DFT results

Within HSE06 on r2SCAN geometries, an O atom (neighbours Zn at 1.92 Å (which has 4 O), In at 2.08 Å (5 O), In at 2.26 Å (6 O); 2.75 Å from the defect) at an O vacancy with one H 2.6 Å away (charge 0; as H on metal; the missing O was bonded to 3 In; the metals nearest to the vacant site are In at 2.0 Å, In at 2.1 Å, In at 2.3 Å, Zn at 3.3 Å and Zn at 3.3 Å) in amorphous oxide of In and Zn in the atomic ratio 5:1 (remark: not checked against measurements; a learned potential made the glass; it may ionize in a larger cell; this form is never the stable one in HSE06) is found to have an A_iso(¹⁷O) of -47.9 MHz, a smallest-magnitude ¹⁷O A-tensor principal component of -36.8 MHz, a principal ¹⁷O hyperfine coupling constant of intermediate magnitude of -37.8 MHz and a largest-magnitude principal value of the ¹⁷O hyperfine tensor of -69.0 MHz.
The band of the N-Si stretch of Si bonded to three C and N (mixed with the Ti-N stretch of N bonded to Si and five Ti; motion of the slab's own bonds; one mode per cell) at the reacting site after the step SiMe3Cl → SiMe3* + Cl* on pristine TiN(100) (1.2 nm² per periodic cell) was studied in r2SCAN+rVV10 (remark: such values missed their lab check in r2SCAN+rVV10; the product may have lower forms), where its ν̃_harm equals 754 1/cm.
Within PBEsol ΔSCF on r2SCAN+rVV10 geometries, an I atom (bonded to Ti, and to Al of the surface; I-Ti 3.14 Å, I-surface Al 2.61 Å; one of 2 alike) of intact adsorbed TiI4 on bare alpha-Al2O3 (0001) (surface coverage 0.73 nm⁻²) (remark: not checked against measurements; partly dissociated, with a bond stretched by over 18%; at best metastable, as a reacted form is lower) is found to have a core-level I 3d5/2 binding-energy shift (relative to I bonded to Ti in gaseous titanium tetraiodide) of -1.64 eV.
Within LDA + Landauer transport, the interface between bcc V(110) and hcp Ru(0001) (listed bottom to top, strain ≤ 2.5%, close-packed rows parallel) (remark: the same calculation in r2SCAN missed its lab check; an idealized interface; its magnetic state is unsure) is found to have a spin-up areal resistance of 1.11 fΩ m² and a spin-down RA product of 1.11 fΩ m².
the aqueous cleavage of the Si-Sb bond of Si(OH)3-SbH2 (a cluster model of antimony-doped silicon) by HF (extra explicit waters: 3, etchant: 1 M, mechanism: associative, path: alternative to the lowest found) was studied in ωB97M-V/C-PCM//B3LYP-D4 (remark: this method missed its lab check), where its Δ‡G at 25 °C (greatest increase from the reactants or any preceding local minimum) equals 65.6 kJ mol⁻¹.
ML NbOBr2 (structure type: NbOI2) (at +2% strain along the metal-oxygen chain axis with the other axis held, uniform polarization reversal at fixed lattice) was studied in LDA (remark: not checked against measurements), where its switching barrier equals 23.53 meV per 8-atom cell.
Within PBEsol, diffusion of the pair of substitutional S and a vacancy on Co sites along the Σ11 (113)[1-10] symmetric tilt grain boundary in fluorite CoSi2 (remark: not checked against measurements; not relaxed in its magnetic state) is found to have a point-defect segregation energy from bulk CoSi2 (negative if exothermic) of -2.12 eV.
SiH3SiHSiH3 on Si-terminated C54 TiSi2(111) with preadsorbed C6H6 (1.7 nm⁻²) (slab cell with a surface area of 1.82 nm²) was studied in rev-vdW-DF2 (remark: an adsorbate has partly split), where its net charge of the adsorbed species by Bader analysis equals -0.51 e, its adsorption-induced work function change equals 0.12 eV and its largest harmonic frequency of the adsorbed species equals 2135 1/cm.
An O atom (bonded to 1 In and 2 Ga; 3.99 Å from the defect) (the higher in coupling of 2 such) at interstitial H (charge +1; as a hydroxyl; nearest metals Ga at 2.4 Å, Ga at 2.6 Å, Ga at 2.7 Å, In at 2.8 Å and In at 2.9 Å) in amorphous In-Ga oxide (In:Ga = 1:5) was studied in HSE06 on r2SCAN geometries (remark: such values missed their lab check; a learned potential made the glass), where its ¹⁷O quadrupolar coupling constant C_Q equals 5.73 MHz.
The ligand transfer F* + Sn(acac)2 → acac* + SnF(acac), which hands acac to a top Al atom (originally bonded to 6 F) on 6-coordinate surface site on α-AlF3(01-12) (1.92 nm² slab cell) was studied in rev-vdW-DF2//r2SCAN+rVV10 (remark: r2SCAN+rVV10 missed its lab check on barriers; a lower path may exist; the saddle may be that of another motion), where its E_a from an intermediate equals 1.11 eV, its E_TS − E_separated reactants equals -0.95 eV and its backward barrier from the adsorbed product state equals 2.35 eV.
Within HSE06, C substituting for O, with H added, near the a-SiO2/a-InGaZnO4 interface (depth in a-InGaZnO4 = 2.5 Å, relative to interface 2) (remark: one site in one model; this method missed its lab check) is found to have an A_iso(C-13) at the site of maximum spin density, q = +2 of 61.7 MHz.
Within PBEsol ΔSCF on r2SCAN+rVV10 geometries, a Cl atom (bonded to Si of the surface) of reacted TiCl4 (split into Cl3Ti (on Ge and Si) and Cl (on Si)) on bare Si0.5Ge0.5(100), with buckled dimers (p(2×2)) (coverage 0.82 per nm²) (remark: its lab check passed, but had no case like this; one random arrangement of the alloy; other products may be lower) is found to have an E_B(Cl 2p3/2) (adsorbate-free surface E_vac = 0, calibrated to one experimental line) of 203.59 eV.
CoCp(CO)2 adsorbed on W(110), with half a layer of O in threefold hollows (2×1) (adsorbed without dissociation, 0.88/nm²) was studied in r2SCAN+rVV10 (remark: at best metastable, as a reacted form is lower in r2SCAN+rVV10), where its shortest C-W bond length between adsorbate and surface equals 2.20 Å, its shortest O-W bond length between adsorbate and surface equals 2.13 Å, its largest Δr(C–O) upon adsorption equals 0.202 Å, its largest Δr(Co–C) upon adsorption equals 0.111 Å and its largest change in C-C bond length on adsorption equals -0.021 Å.
the gas-phase formation of Ru(CH3O)Cl(CO)3 and HCl from RuCl2(CO)3 and CH3OH by protonolysis was studied in ωB97M-V//ωB97X-D3(BJ) (remark: this method missed its lab check on transition metals' reaction enthalpies), where its heat of reaction ΔH at 298 K equals 56.9 kJ mol⁻¹, its ΔG_rxn (100 °C, 1 bar) equals 63.8 kJ mol⁻¹, its ΔG_rxn (200 °C, 1 bar) equals 65.5 kJ mol⁻¹, its ΔG_rxn (300 °C, 1 bar) equals 67.1 kJ mol⁻¹ and its ΔG_rxn (400 °C, 1 bar) equals 68.5 kJ mol⁻¹.
Within DD-r2SCAN, a pair made of Li on the Ga site and Sn on the Ga site in beta-Ga2O3 in C2/m (minimum-energy configuration at every charge state) (remark: not checked against measurements) is found to have an acceptor ionization energy (-/0) of 1.98 eV, a d(E_T − E_V)/dp, 0/-1 level of -2 meV/GPa and a shift per unit pressure of the (0/-1) trap depth measured from the conduction band edge, E_C − E_T of 47 meV/GPa.
Within RPBE on rescaled r2SCAN geometries, cleavage through a sheet of interstitial H in the (001) plane of MoSi2 in I4/mmm (C11b structure, 2.44 H per nm² or 1 per 4 primitive cells of the plane, neutral cell, cut between atomic planes 1.33 Å apart, with Si outermost on both sides) (remark: not checked against measurements) is found to have a change in the work of rigid separation from the pure host value, per hydrogen atom of -0.46 eV, a peak cohesive stress in unrelaxed cleavage, approximated by the stress at r2SCAN's peak-stress opening of 31.7 GPa and a relative change in cohesive strength vs. the pure crystal (estimated at the r2SCAN peak-stress separation) of -1.5 %.
Within rev-vdW-DF2//r2SCAN+rVV10, the reaction In* + 3 F* + 3 Hdmae(g) → In vacancy + In(dmae)3(g) + 3 HF(g) (dmae = 2-dimethylaminoethoxide) at a top In atom (originally bonded to 6 F) on InF3(01-12) (1.17 nm² cell) (remark: r2SCAN+rVV10 missed its lab check on which materials etch) is found to have an overall energy of reaction per atom etched of 3.56 eV.
Within harmonic transition-state theory on RPBE//rev-vdW-DF2, the reaction MoOCl3* → MoCl3* + O* on Mo(110) precovered with 10.7 NH per nm² (1.12 nm² cell) (remark: the layer rearranges into a higher form than its reference, and a lower one may exist; may be too fast, as any rise to the separated fragments isn't counted; further bonds break past the saddle) is found to have a base-10 logarithm of the reaction probability per incident gas molecule at 300 °C, if not blocked by the layer of -13.3.
Within rev-vdW-DF2, the reaction AlCl3* → AlCl2* + Cl* on Al/Sc-terminated Al3Sc(111) precovered with 4.3 N(CH3)2 per nm² (1.16 nm² cell) (remark: this method missed its lab check on clean surfaces' barriers; the saddle has no imaginary mode on a rigid slab; the surface itself rearranges) is found to have an energy of the activated complex relative to the reactant in the gas phase of -0.97 eV.
Within HSE06 on r2SCAN geometries, an O atom (bonded to 2 Ga and 1 Zn; 1.61 Å from the defect) at interstitial H (charge -1; as a hydroxyl; nearest metals Ga at 2.4 Å, Ga at 2.5 Å, Ga at 2.5 Å, Ga at 2.6 Å and Zn at 2.6 Å) in amorphous oxide of Ga and Zn in the atomic ratio 5:1 (remark: such values missed their lab check; a learned potential made the glass; metals trap two of the electrons; includes a lasting rearrangement of the glass) is found to have a ¹⁷O quadrupolar coupling constant C_Q of 4.27 MHz.
gaseous GeH2Cl2 was studied in ωB97X-D3(BJ), where its μ_tot equals 2.02 D.
An ordered monolayer of the phosphonic acid C6H2F5O3P (R-PO(OH)2 → RPO3H* + H*, R = pentafluorophenyl, H* on a surface anion) on pristine (001) facet of monoclinic-phase WO3 (coverage 3.69 molecules nm⁻², 2 per surface cell) was studied in rev-vdW-DF2 (remark: not checked against measurements; protons moved, so the layer isn't quite the equation's product), where its monolayer formation energy per molecule from the uncoated substrate and the vapor (negative values favorable) equals -2.18 eV and its reaction energy per unit area relative to the uncoated surface and gas-phase molecules (negative = favorable) equals -8.0 eV/nm².
Within HSE06, substitutional Ni in diamond (C) (charge +1, spin 1/2, about C2v symmetry, nucleus: C with 4 C at 1.52 to 1.56 Å, 2.47 Å from the atom with the most spin, mean of 4 alike) is found to have a smallest-magnitude principal value of the ¹³C hyperfine tensor of -8.74 MHz, a ¹³C hyperfine tensor eigenvalue with the second-largest absolute value of -10.5 MHz, a largest-magnitude principal component of the carbon-13 HFC tensor of -11.5 MHz and a core spin-polarisation contribution to the ¹³C Fermi contact term of 0.85 MHz.
A C atom (bonded to O and Mo, and to N of the surface) of intact adsorbed Mo(CO)6 on pristine GaN (10-10) facet (surface coverage 1.01 nm⁻²) was studied in PBEsol ΔSCF on r2SCAN+rVV10 geometries (remark: not checked against measurements; less sure, as electrons probably drifted into a level that the hole pulls down), where its core-level C 1s binding-energy shift relative to C bonded to O and Mo in gaseous hexacarbonylmolybdenum equals -1.62 eV.
ZrN in Fm-3m (in compression along [111], other stresses relaxed) was studied in r2SCAN, where its strain energy at 12% compressive strain equals 196.6 meV atom⁻¹, its strain energy at 14% compressive strain equals 268.7 meV atom⁻¹, its strain energy at 16% compressive strain equals 350.9 meV atom⁻¹, its strain energy at 18% compressive strain equals 441.1 meV atom⁻¹, its strain energy at 20% compressive strain equals 536.1 meV atom⁻¹ and its strain energy at 22% compressive strain equals 632.2 meV atom⁻¹.
Within rev-vdW-DF2, the band of the antisymmetric deformation of SnH3 bonded to Si (2 modes per cell) at the reacting site after the step SnH4(g) → SnH3* + H* (at two bonded surface atoms (bare Si and bare Si)) on Si(110) covered with hydrogen except at the reacting site (1.3 nm² per periodic cell) (remark: the product may have lower forms) is found to have a harmonic vibrational frequency (intensity-weighted average) of 688 1/cm.
Within ωB97M-V/SMD//B3LYP-D4 with 12 explicit outer waters, [WCl(OH)5]2− in water (octahedral triplet, two unpaired electrons) is found to have a total IAO charge of the explicit outer hydration shell of -0.65 e.
Within r2SCAN+rVV10, a surface O atom (bonded to 2 Hf, and to B of the adsorbate; 0.2 Å below the adsorbate-free surface's top heavy atom) beside reacted B2H6 (rearranged) on (001) facet of monoclinic-phase HfO2, fluorinated to 7.6 bridging F per nm² (surface coverage 0.95 nm⁻²) (remark: one of several forms of this termination; the surface is metastable, as it has a lower form; other products may be lower) is found to have a distance from O to its nearest bonded Hf neighbour of 2.03 Å, a maximum O–Hf bond length of 2.06 Å and a r(O_surf–B_ads) of 1.48 Å.
Within optB88-vdW//rev-vdW-DF2, the dissociation of adsorbed Al(N(CH3)2)3Cl into adsorbed Al(N(CH3)2)3 and Cl on Al-terminated Ni2Al3(10-11) (remark: this method puts whole depositions too far uphill) is found to have a Δ_rE for separately adsorbed species of -0.38 eV.
antipolar orthorhombic Hf0.5Zr0.5O2 (space group Pbca) with an anion-site N fraction of 3.12% and a compensating O-site vacancy fraction of 1.56% (film constrained in plane to the (001) net of the polar phase, biaxially strained by 0%, own lowest-energy orientation, alloy modeled by one Hf16Zr16O61N2 SQS) was studied in r2SCAN+rVV10, where its effective coordination of N atoms equals 3.8 and its average first-shell bond length of N equals 2.126 Å.
Within RPBE on rescaled PBEsol geometries, the Co impurity on the (111) surface of Pt in Fm-3m (Co adsorbed at a terrace fcc site, one atom every 8.3 Å along the step direction, unreconstructed stepped (332) surface with 12.8 Å wide terraces separated by close-packed, {111}-microfaceted B steps) is found to have a Co site moment, m(Co) of 2.2 μB.
Within r2SCAN+rVV10, fluorinated anatase TiO2(101), with 5.2 terminal F and 5.2 bridging F per nm², after adsorbing 0.9 HF per nm² (1.16 nm² cell) is found to have a valence band maximum of the slab's upper half relative to vacuum of -9.56 eV and a conduction band minimum of the slab's upper half relative to vacuum of -6.72 eV.